Calculated properties

Within transition-state theory on rev-vdW-DF2//r2SCAN+rVV10, the reaction Hf(NMe2)4 → HfC8H24N4(H)* (in which the surface's O-H bond parts, with what it took from the surface in brackets; Hf(NMe2)4 = tetrakis(dimethylamido)hafnium) at a full inhibitor layer of 1,2-ethanedithiol (bound by ethanedithiol + OH* → C2H5S2* + H2O; 3.3 per nm²) on amorphous HfO2 surface bearing 6.7 OH groups per nm² (cell footprint 1.19 nm², gas pressure set to 10 Pa) (remark: not checked against measurements; one patch of a glass that a learned potential made; other bonds change too; the product can fall back, so it assumes a further step that takes 1 s; with estimated vibrations) is found to have a log10 of the net turnover frequency in s⁻¹ at 150 °C, neglecting competing reactions of -9.5, a log10 of the net turnover frequency in s⁻¹ at 250 °C, neglecting competing reactions of -11.6 and a log10 of the net turnover frequency in s⁻¹ at 350 °C, neglecting competing reactions of -13.1. Within r2SCAN+rVV10, the reaction Ru(tmm)(CO)3 → Ru(tmm)(CO)2* + CO* (Ru(tmm)(CO)3 = tricarbonyl(trimethylenemethane)ruthenium) at a full inhibitor layer of 1,3-diisopropylimidazol-2-ylidene (bound by IiPr → C9H15N2* + ½ H2; 1.7 per nm²) on pristine TiN(100) (simulation cell cross-section 1.78 nm²) (remark: not checked against measurements; its electronic state is in doubt) is found to have an energy change of reaction from isolated reactants to adsorbed products of -0.04 eV. The reaction HfCp(NMe2)3 → C11H22HfN3* + H* (by C-H scission; HfCp(NMe2)3 = (cyclopentadienyl)tris(dimethylamido)hafnium) at a full inhibitor layer of benzenethiol (bound by PhSH → C6H5S* + ½ H2; 1.9 per nm²), less one molecule per cell, on Ru(0001) (clean surface) (cell footprint 1.57 nm², gas pressure set to 10 Pa) was studied in transition-state theory on rev-vdW-DF2//r2SCAN+rVV10 (remark: not checked against measurements; an unconfirmed saddle; the inhibitors move aside, over an unknown barrier; with estimated vibrations), where its Arrhenius activation energy of the reaction from the adsorbed state at 250 °C equals 0.41 eV, its log10 of the rate constant from the adsorbed state in s⁻¹ at 250 °C equals 9.2, its lg(k_rev/s⁻¹), T = 250 °C equals 6.2 and its lg of the reactive collision probability at the surface at 250 °C equals -0.1. (cyclopentadienyl)indium adsorbed on a full inhibitor layer of (dimethylamino)trimethylsilane (bound by SiMe3(NMe2) + H* → SiC3H9* + C2H7N; 2.7 per nm²) on amorphous Al2O3 surface bearing 7.2 OH groups per nm² (simulation cell cross-section 1.11 nm²) was studied in HSE06-D3(BJ)//r2SCAN+rVV10 (remark: not checked against measurements; one patch of a glass that a learned potential made; the slab has a lower form), where its adsorption energy for molecular (undissociated) adsorption, negative if favorable equals -0.66 eV. The reaction O-[C3H9Si]* + Si(NCO)4 → O-Si(NCO)3* + [C3H9Si]NCO at a full inhibitor layer of (dimethylamino)trimethylsilane (bound by SiMe3(NMe2) + H* → SiC3H9* + C2H7N; 0.7 per nm²) on methylated a-SiO2 representing SiOCH, with surface densities of 2.8 nm⁻² for Si-CH3 and 1.4 nm⁻² for OH (simulation cell cross-section 1.45 nm²) was studied in ωB97M-V//r2SCAN+rVV10 (remark: not checked against measurements; one patch of a glass that a learned potential made; the slab may have a lower form), where its transition-state level, with the zero of energy at the separated reactants equals 1.52 eV, its reaction barrier from the adsorbed state equals 2.34 eV, its energy change of reaction from isolated reactants to adsorbed products equals -0.86 eV and its reaction energy to the fully separated products, referenced to the separated reactants equals -0.42 eV. Within r2SCAN+rVV10, the reaction Hf(OiPr)4 → C12H27HfO4* + H* (by C-H scission; Hf(OiPr)4 = tetraisopropoxohafnium) at a full inhibitor layer of butanethiol (bound by BuSH → C4H9S* + ½ H2; 6.1 per nm²) on bare W(110) (1.48 nm² cell) (remark: not checked against measurements; from a constrained structure, not a true saddle; the inhibitors move aside, over an unknown barrier) is found to have a transition-state level, with the zero of energy at the separated reactants of 3.71 eV, a reaction barrier from the adsorbed state of 4.43 eV and a ΔE_TS, inhibited minus uninhibited surface, each at its best site of 7.07 eV. HfCl4 adsorbed on a full inhibitor layer of 1,2-ethanedithiol (bound by ethanedithiol → C2H5S2* + ½ H2; 6.1 per nm²), less one molecule per cell, on Cu(111) (clean surface) (simulation cell cross-section 1.48 nm²) was studied in transition-state theory on rev-vdW-DF2//r2SCAN+rVV10 (remark: not checked against measurements; the reference layer relaxed to a lower form; with estimated vibrations), where its Arrhenius activation energy E_a,des for desorption of the intact molecule, T = 250 °C equals 1.04 eV, its lg(k_des/s⁻¹), molecular desorption, T = 150 °C equals 4.4, its lg(k_des/s⁻¹), molecular desorption, T = 250 °C equals 6.8 and its lg(k_des/s⁻¹), molecular desorption, T = 350 °C equals 8.4.